We ran LAK on r2SCAN geometries on a Zn atom (bonded to 4 O at 1.92 to 2.00 Å) in amorphous indium gallium zinc oxide with an atomic ratio of In:Ga:Zn = 3:1:2 (defect-free, quenched sample 5) (remark: such values missed their lab check; a learned potential made the glass) and found that its C_Q (e²qQ/h) of ⁶⁷Zn is 24.8 MHz.
We ran HSE06 on r2SCAN geometries on a Zn atom (bonded to 5 O; to 4 O without the defect; 3.95 Å from the defect) at interstitial H (charge -1; as a hydroxyl; nearest metals In at 2.6 Å, In at 2.6 Å, Zn at 2.7 Å, In at 2.7 Å and In at 2.9 Å) in amorphous indium zinc oxide with an atomic In:Zn ratio of 1:1 (remark: such values missed their lab check; a learned potential made the glass; it may ionize in a larger cell; metals trap two of the electrons, and in HSE06 such forms are almost never as stable as charge +1) and found that its C_Q (e²qQ/h) of ⁶⁷Zn is 11.0 MHz.
When a Zn atom (neighbours O at 1.93, 1.94 and 1.97 Å; H at 1.69 Å; nearest metal Zn at 2.79 Å; 1.69 Å from the defect) at an O vacancy holding one H (charge +1; as H on metal; the missing O was bonded to 1 In, 1 Ga and 1 Zn; nearest metals In at 1.7 Å, Ga at 2.1 Å, Zn at 2.2 Å, Zn at 2.8 Å and Ga at 3.0 Å) in amorphous phase of InGaZnO₄ (3 K/ps quench) is calculated with HSE06 on r2SCAN geometries (remark: such values missed their lab check; a learned potential made the glass; the sign means little, as η is near 1), the C_Q (e²qQ/h) of ⁶⁷Zn is -9.7 MHz and the EFG tensor asymmetry is 0.93.
When a Zn atom (bonded to 4 O at 1.96 to 2.05 Å) (the lower in coupling of 2 such) in amorphous In-Ga-Zn oxide (In:Ga:Zn = 2:1:3) (defect-free, quenched sample 2) is calculated with r2SCAN with semicore states (remark: such values missed their lab check; a learned potential made the glass), the C_Q (e²qQ/h) of ⁶⁷Zn is -19.3 MHz.
We ran r2SCAN on a Zn atom (bonded to 4 O; 3.42 Å from the defect) at interstitial H (charge -1; as H on metal; nearest metals Ga at 1.6 Å, Zn at 1.8 Å, Zn at 2.8 Å, Ga at 2.9 Å and Ga at 2.9 Å) in amorphous gallium zinc oxide with an atomic Ga:Zn ratio of 1:2 (remark: such values missed their lab check; a learned potential made the glass; usually not the lowest form at this charge) and found that its C_Q (e²qQ/h) of ⁶⁷Zn is -16.2 MHz and its EFG tensor asymmetry is 0.72.
We ran r2SCAN on a Zn atom (bonded to 4 O; 3.32 Å from the defect) at an O vacancy (charge 0; the missing O was bonded to 1 In and 2 Ga; nearest metals Ga at 1.5 Å, Ga at 1.6 Å, In at 2.7 Å, Zn at 3.3 Å and In at 3.5 Å) in amorphous indium gallium zinc oxide with an atomic ratio of In:Ga:Zn = 1:3:2 (remark: such values missed their lab check; a learned potential made the glass) and found that its C_Q (e²qQ/h) of ⁶⁷Zn is 12.1 MHz and its EFG tensor asymmetry is 0.70.
We ran r2SCAN on a Zn atom (bonded to 4 O; 3.10 Å from the defect) at an O vacancy holding one H (charge -1; as H on metal; the missing O was bonded to 1 In, 1 Ga and 2 Zn; nearest metals Zn at 1.6 Å, In at 2.0 Å, In at 2.2 Å, Zn at 2.3 Å and Ga at 3.0 Å) in amorphous indium gallium zinc oxide with an atomic ratio of In:Ga:Zn = 4:2:3 (remark: such values missed their lab check; a learned potential made the glass; it may ionize in a larger cell; metals trap two of the electrons, and in HSE06 such forms are almost never as stable as charge +1) and found that its C_Q (e²qQ/h) of ⁶⁷Zn is 15.5 MHz and its EFG tensor asymmetry is 0.07.
We ran r2SCAN on a Zn atom (bonded to 5 O; 2.56 Å from the defect) at interstitial H (charge +1; as a hydroxyl; nearest metals Zn at 2.3 Å, Zn at 2.4 Å, Zn at 2.4 Å, Zn at 2.6 Å and Zn at 2.6 Å) in amorphous indium zinc oxide with an atomic In:Zn ratio of 1:3 (remark: such values missed their lab check; a learned potential made the glass; the sign means little, as η is near 1) and found that its C_Q (e²qQ/h) of ⁶⁷Zn is 9.7 MHz and its EFG tensor asymmetry is 0.94.
When a Zn atom (bonded to 4 O at 1.95 to 2.33 Å) in amorphous Ga-Zn oxide (Ga:Zn = 1:5) (defect-free, quenched sample 2) is calculated with r2SCAN (remark: such values missed their lab check; a learned potential made the glass), the C_Q (e²qQ/h) of ⁶⁷Zn is 31.5 MHz and the EFG tensor asymmetry is 0.47.
We ran HSE06 on r2SCAN geometries on a Zn atom (bonded to 4 O; 3.84 Å from the defect) at interstitial H (charge +1; as a hydroxyl; nearest metals Ga at 2.4 Å, Zn at 2.5 Å, Ga at 3.2 Å, In at 3.3 Å and In at 3.6 Å) in amorphous indium gallium zinc oxide with an atomic ratio of In:Ga:Zn = 1:1:2 (remark: such values missed their lab check; a learned potential made the glass) and found that its C_Q (e²qQ/h) of ⁶⁷Zn is -23.9 MHz.
When a Zn atom (bonded to 4 O at 1.93 to 2.04 Å) in amorphous gallium zinc oxide with an atomic Ga:Zn ratio of 1:1 (defect-free, quenched sample 1) is calculated with r2SCAN (remark: such values missed their lab check; a learned potential made the glass), the C_Q (e²qQ/h) of ⁶⁷Zn is 16.3 MHz and the EFG tensor asymmetry is 0.85.
We ran LAK on r2SCAN geometries on a Zn atom (bonded to 4 O; 3.65 Å from the defect) at an O vacancy (charge 0; the missing O was bonded to 1 In and 4 Zn; nearest metals Zn at 1.7 Å, Zn at 1.7 Å, In at 2.3 Å, Zn at 2.3 Å and Zn at 2.4 Å) in amorphous indium zinc oxide with an atomic In:Zn ratio of 1:5 (remark: such values missed their lab check; a learned potential made the glass; it may ionize in a larger cell) and found that its C_Q (e²qQ/h) of ⁶⁷Zn is -20.1 MHz.
We ran HSE06 on r2SCAN geometries on a Zn atom (bonded to 4 O; 2.11 Å from the defect) at interstitial H (charge -1; as a hydroxyl; nearest metals Zn at 2.1 Å, In at 2.5 Å, In at 2.5 Å, In at 2.6 Å and In at 3.2 Å) in amorphous In-Zn oxide (In:Zn = 5:1) (remark: such values missed their lab check; a learned potential made the glass; it may ionize in a larger cell; metals trap two of the electrons, and in HSE06 such forms are almost never as stable as charge +1) and found that its C_Q (e²qQ/h) of ⁶⁷Zn is 35.5 MHz.
We ran r2SCAN on a Zn atom (bonded to 4 O and 1 H; to 5 O without the defect; 1.85 Å from the defect) at interstitial H (charge -1; as H on metal; nearest metals Ga at 1.8 Å, Zn at 1.9 Å, In at 2.0 Å, Ga at 3.3 Å and Zn at 3.7 Å) in amorphous indium gallium zinc oxide with an atomic ratio of In:Ga:Zn = 2:2:1 (remark: such values missed their lab check; a learned potential made the glass; usually not the lowest form at this charge) and found that its C_Q (e²qQ/h) of ⁶⁷Zn is 22.0 MHz and its EFG tensor asymmetry is 0.66.
We ran r2SCAN on a Zn atom (bonded to 4 O; 3.82 Å from the defect) at an O vacancy (charge +2; the missing O was bonded to 2 In and 2 Zn; nearest metals Zn at 2.3 Å, In at 2.4 Å, Zn at 2.5 Å, In at 2.6 Å and Zn at 3.0 Å) in amorphous In-Ga-Zn oxide (In:Ga:Zn = 5:1:6) (remark: such values missed their lab check; a learned potential made the glass) and found that its C_Q (e²qQ/h) of ⁶⁷Zn is 13.2 MHz and its EFG tensor asymmetry is 0.68.
We ran r2SCAN on a Zn atom (bonded to 4 O; 3.33 Å from the defect) at interstitial H (charge +1; as a hydroxyl; nearest metals Ga at 2.5 Å, Zn at 2.5 Å, Zn at 2.5 Å, Zn at 2.6 Å and Zn at 2.9 Å) in amorphous In-Ga-Zn oxide (In:Ga:Zn = 1:1:4) (remark: such values missed their lab check; a learned potential made the glass) and found that its C_Q (e²qQ/h) of ⁶⁷Zn is 31.3 MHz and its EFG tensor asymmetry is 0.71.
We ran HSE06 on r2SCAN geometries on a Zn atom (bonded to 4 O; 3.45 Å from the defect) at an O vacancy holding one H (charge +1; as H on metal; the missing O was bonded to 2 In, 1 Ga and 1 Zn; nearest metals In at 2.0 Å, In at 2.2 Å, Zn at 2.5 Å, Ga at 2.8 Å and Zn at 3.6 Å) in amorphous indium gallium zinc oxide with an atomic ratio of In:Ga:Zn = 5:1:3 (remark: such values missed their lab check; a learned potential made the glass; the structure isn't a minimum in HSE06) and found that its C_Q (e²qQ/h) of ⁶⁷Zn is 17.2 MHz.
When a Zn atom (bonded to 4 O; 3.15 Å from the defect) at an O vacancy (charge +2; the missing O was bonded to 1 In and 2 Zn; nearest metals In at 2.3 Å, Zn at 2.6 Å, Zn at 2.9 Å, Zn at 2.9 Å and Zn at 3.1 Å) in amorphous indium gallium zinc oxide with an atomic ratio of In:Ga:Zn = 1:3:6 is calculated with r2SCAN (remark: such values missed their lab check; a learned potential made the glass), the C_Q (e²qQ/h) of ⁶⁷Zn is 19.3 MHz and the EFG tensor asymmetry is 0.69.
We ran HSE06 on r2SCAN geometries on a Zn atom (bonded to 4 O; 3.26 Å from the defect) at an O vacancy holding one H (charge +1; as H on metal; the missing O was bonded to 2 In and 1 Ga; nearest metals In at 2.0 Å, In at 2.1 Å, Ga at 3.0 Å, In at 3.3 Å and Zn at 3.3 Å) in amorphous indium gallium zinc oxide with an atomic ratio of In:Ga:Zn = 1:2:1 (remark: such values missed their lab check; a learned potential made the glass) and found that its C_Q (e²qQ/h) of ⁶⁷Zn is -16.7 MHz.
We ran LAK on r2SCAN geometries on a Zn atom (bonded to 4 O and 1 H; to 4 O without the defect; 2.11 Å from the defect) at interstitial H (charge -1; as H on metal; nearest metals In at 1.8 Å, Zn at 2.1 Å, In at 2.6 Å, Zn at 2.8 Å and In at 3.0 Å) in amorphous indium gallium zinc oxide with an atomic ratio of In:Ga:Zn = 4:1:1 (remark: such values missed their lab check; a learned potential made the glass; usually not the lowest form at this charge) and found that its C_Q (e²qQ/h) of ⁶⁷Zn is -31.0 MHz.
We ran LAK on r2SCAN geometries on a Zn atom (bonded to 4 O at 1.87 to 2.12 Å) in amorphous indium gallium zinc oxide with an atomic ratio of In:Ga:Zn = 2:1:1 (defect-free, quenched sample 7) (remark: such values missed their lab check; a learned potential made the glass) and found that its C_Q (e²qQ/h) of ⁶⁷Zn is -32.2 MHz.